Calculated properties

Formula, Symmetry, Case, Functional, Remark, ¹⁷⁷Hf isotropic hyperfine parameter a_iso [MHz], Dipolar ¹⁷⁷Hf hyperfine coupling constant T (A∥ = a_iso + 2T) [MHz]
monoclinic HfO2, P21/c, "Zr on Hf's site next to interstitial O, charge -1, spin 1/2, about C1 symmetry, nucleus: Hf with 7 O at 2.05 to 2.24 Å, 3.18 Å from the atom with the most spin", r2SCAN on HSE06 geometries, this charge is never the stable one; the isotropic part lacks core polarization, -11.2, -0.38
HfO4Zr, #7, "tungsten-oxygen pair (W_{Hf}–O_{i}), polar orthorhombic phase, Hf and Zr in alternate (001) planes, charge -2, spin 1, about C1 symmetry, nucleus: Hf with 7 O at 2.04 to 2.25 Å, 3.59 Å from the atom with the most spin", hybrid DFT (HSE06), hardly checked against measurements for such a metal; the isotropic part lacks core polarization, 6.72, 0.38